Al3 In1 P1 Sb3 (space group R3m, #160)
functional: DFT (r2SCAN)
mass per unit volume: 4.309 g/cm³
mean nearest-neighbour (NN) spacing: 2.580 angstrom
a: 4.325 angstrom
lattice parameter c: 42.24 angstrom
mean bond length between the In site and its 4 nearest neighbours: 2.674 angstrom

molybdenum niobium tin sulfide Mo2NbSnS8 (space group Amm2, #38)
functional: rVV10
mass per unit volume: 4.468 g/cm³
mean nearest-neighbour (NN) spacing: 2.476 angstrom
a: 12.15 angstrom
unit cell dimension b: 6.903 angstrom
lattice parameter c: 11.70 angstrom
mean bond length between the Nb site and its 6 nearest neighbours: 2.516 angstrom

Ge1 Sc1 Si1 (space group Cmcm, #63)
functional: DFT (r2SCAN)
mass per unit volume: 4.585 g/cm³
mean nearest-neighbour (NN) spacing: 2.721 angstrom
a: 3.719 angstrom
unit cell dimension b: 10.26 angstrom
lattice parameter c: 5.529 angstrom
mean bond length between the Si site and its 12 nearest neighbours: 2.911 angstrom

S2 Se4 Ta2 Zr1 (space group P3m1, #156)
functional: r²SCAN+D3(BJ)
mass per unit volume: 6.717 g/cm³
mean nearest-neighbour (NN) spacing: 2.588 angstrom
a: 3.485 angstrom
lattice parameter c: 19.59 angstrom
mean bond length between the Zr site and its 6 nearest neighbours: 2.560 angstrom

F6 Li8 S1 (space group R-3, #148)
functional: DFT (r2SCAN)
mass per unit volume: 2.143 g/cm³
mean nearest-neighbour (NN) spacing: 1.907 angstrom
a: 8.231 angstrom
lattice parameter c: 7.986 angstrom
mean distance between the Li site and its first-shell neighbors: 2.006 angstrom

barium gold palladium germanide BaAuPdGe2 (space group I-4m2, #119)
functional: DFT (r2SCAN)
mass per unit volume: 8.793 g/cm³
mean nearest-neighbour (NN) spacing: 2.786 angstrom
a: 4.595 angstrom
lattice parameter c: 10.48 angstrom
mean bond length between the Pd site and its 4 nearest neighbours: 2.612 angstrom

CsNa2VSe4 (space group I-42m)
functional: hybrid DFT (HSE06)
mass per unit volume: 3.512 g/cm³
mean nearest-neighbour (NN) spacing: 2.613 angstrom
a: 7.500 angstrom
lattice parameter c: 9.174 angstrom
mean bond length between the Cs site and its 8 nearest neighbours: 3.729 angstrom

Ba2SiGeTe6 (space group P-1), P-1 order with 0% unlike pairs
functional: DFT (r2SCAN)
mass per unit volume: 4.972 g/cm³
mean nearest-neighbour (NN) spacing: 2.739 angstrom
a: 9.696 angstrom
unit cell dimension b: 9.806 angstrom
lattice parameter c: 10.17 angstrom

yttrium scandium gallium nitride Y6ScGaN8 (space group P2/m, #10)
functional: DFT (r2SCAN)
mass per unit volume: 5.781 g/cm³
mean nearest-neighbour (NN) spacing: 2.354 angstrom
a: 5.908 angstrom
unit cell dimension b: 3.371 angstrom
lattice parameter c: 11.11 angstrom
angle between the a and c axes of the conventional cell: 99.40 deg

tetragonal CaTiO3 (space group I4/mcm)
functional: DFT-PBEsol
mass per unit volume: 4.071 g/cm³
mean nearest-neighbour (NN) spacing: 2.037 angstrom
a: 5.345 angstrom
lattice parameter c: 7.763 angstrom
minimum Ti–neighbor distance d_min: 1.941 angstrom
experiment: a = 5.498, c = 7.783 Å (tetragonal, high-temperature phase, between 1498 and 1634 K); CaTiO3 (perovskite, orthorhombic (Pcmn), Pnma): density 4.0439 g/cm³ (298 K, X-ray diffraction)

intermetallic YAu4Mg2 (space group I4/mmm, #139)
functional: DFT (r2SCAN)
mass per unit volume: 11.43 g/cm³
mean nearest-neighbour (NN) spacing: 2.812 angstrom
a: 6.958 angstrom
lattice parameter c: 5.554 angstrom
mean bond length between the Mg site and its 10 nearest neighbours: 2.848 angstrom

Al1 C1 Hf4 N4 (space group I4mm, #107)
functional: DFT (r2SCAN)
mass per unit volume: 11.96 g/cm³
mean nearest-neighbour (NN) spacing: 2.141 angstrom
a: 3.179 angstrom
lattice parameter c: 22.23 angstrom
mean bond length between the Al site and its 6 nearest neighbours: 2.165 angstrom

cobalt iridium palladium germanide CoIr2PdGe4 (space group Pm, #6)
functional: DFT-PBEsol
mass per unit volume: 11.73 g/cm³
mean nearest-neighbour (NN) spacing: 2.418 angstrom
a: 5.496 angstrom
unit cell dimension b: 3.484 angstrom
lattice parameter c: 6.213 angstrom
angle between the a and c axes of the conventional cell: 90.32 deg

GaBiS (space group R-3m)
functional: r²SCAN+rVV10
mass per unit volume: 7.128 g/cm³
mean nearest-neighbour (NN) spacing: 2.602 angstrom
a: 3.489 angstrom
lattice parameter c: 41.20 angstrom
mean bond length between the S site and its 4 nearest neighbours: 2.613 angstrom

B2 Ba1 Be2 F2 Mg1 O6 (space group P-3, #147)
functional: hybrid DFT (HSE06)
mass per unit volume: 3.941 g/cm³
mean nearest-neighbour (NN) spacing: 1.593 angstrom
a: 4.582 angstrom
lattice parameter c: 7.771 angstrom
mean bond length between the Mg site and its 6 nearest neighbours: 2.113 angstrom

TiTaFeRh (space group F-43m)
functional: DFT (r2SCAN)
mass per unit volume: 10.89 g/cm³
mean nearest-neighbour (NN) spacing: 2.677 angstrom
a: 6.182 angstrom
mean bond length between the Rh site and its 8 nearest neighbours: 2.677 angstrom